Computed values

compound	method	remark	result
Fd-3m YPt2(100) on C2/c Y2MoO6(010), fit 3	r2SCAN+rVV10 with HSE06 band edges	this method failed a lab check: a barrier's change between two metals on one substrate	n-type SBH 0.394 eV; p-type SBH 2.94 eV
Ir(111) on a CaO(110) substrate	r2SCAN+rVV10 with HSE06 band edges	-	n-type SBH 2.61 eV
Fm-3m VN(100) on Pmc21 ScAlN2(100) [wurtzite (11-20)]	r2SCAN+rVV10 with HSE06 band edges	this method failed a lab check: a barrier's change between two metals on one substrate	n-type SBH 1.75 eV; p-type SBH 2.46 eV
Hf<sub>2</sub>Si–Ge(110) interface	r2SCAN with HSE06 band edges	-	n-type SBH 0.475 eV; p-type SBH 0.177 eV